DFT results

AuLaSO<sub>2</sub> in P2<sub>1</sub>, No. 4, (001)-plane biaxial strain: -3.6%, cell clamped out of plane by GW (G₀W₀@PBE) → computed energy band gap 2.5 eV
Cu2Ge in Fm-3m by HSE06 → computed energy band gap 0.0 eV
SrIrZnCd in Cm by HSE06 → computed energy band gap 0.0 eV
Hf3TiN4 in I4/mmm by HSE12s → computed energy band gap 0.0 eV